## (101) surface of α-cristobalite SiO₂ with a single-silanol density of 4.9 nm⁻², etch step (*O)3SnF + H2O(g) → (*O)2SnF(OH)···*OH (H2O adding across the Sn-O back bond; Sn in place of the reacting Si atom), cell area 1.63 nm²
HSE06-D3(BJ)//r²SCAN+rVV10 results
calculated E_gap (thin slab, incl. surface states, before reaction): 6.20 eV
highest occupied level of the slab relative to the vacuum level before reaction: -9.18 eV
vacuum-aligned LUMO level of the starting slab: -2.97 eV
calculated energy gap Eg of the thin slab with its surface states at the transition state: 6.05 eV
calculated energy gap Eg of the thin slab with its surface states after reaction, before product desorption: 6.30 eV

## β-Si3N4(0001) with 6.0 F and 6.0 NH per nm², etch step (*N)2(*NH)SiF + H2O(g) → (*N)2SiF(OH)···*NH2 (H2O adding across the Si-N back bond (to *NH)), 1.50 nm² cell
HSE06-D3(BJ)//r²SCAN+rVV10 results
remark: one edge is a state of the slab's back
calculated E_gap (thin slab, incl. surface states, before reaction): 5.01 eV
highest occupied level of the slab relative to the vacuum level before reaction: -6.91 eV
vacuum-aligned LUMO level of the starting slab: -1.90 eV
calculated energy gap Eg of the thin slab with its surface states at the transition state: 5.02 eV
calculated energy gap Eg of the thin slab with its surface states after reaction, before product desorption: 5.01 eV

## 2×1-reconstructed Si(001) with all other surface sites terminated by Cl, reaction SiHCl3(g) → SiCl3* + H* (dissociative adsorption) at the two atoms of one dimer (bare Si and bare Si), cell area 2.36 nm²
HSE06-D3(BJ)//r²SCAN+rVV10 results
remark: its k-points omit Γ, so the gap may be too wide
calculated energy gap of the unreacted thin slab including surface states: 1.56 eV
highest occupied level of the slab relative to the vacuum level before the reaction: -6.31 eV
E_LUMO − E_vac of the slab before reaction: -4.75 eV
calculated band gap Eg of the thin slab with surface states at the transition-state geometry: 1.94 eV
calculated band gap Eg of the thin slab with its surface states in the product-adsorbed configuration: 2.29 eV